DFT results

Compound & System & Method & Remark & Quadrupole coupling C_Q of ¹⁷O [MHz] \\
\hline
reduced-density amorphous InGaZnO$_{4}$ (ρ = 5.24 g cm⁻³) & O atom (bonded to 2 In and 1 Zn; 2.56 Å from the defect) at an O vacancy holding one H (charge +1; as H on metal; the missing O was bonded to 1 In, 1 Ga and 1 Zn; nearest metals Ga at 1.6 Å, Zn at 2.1 Å, In at 2.5 Å, Zn at 3.0 Å and In at 3.6 Å) & HSE06 on r2SCAN geometries & such values missed their lab check; a learned potential made the glass & -5.63 \\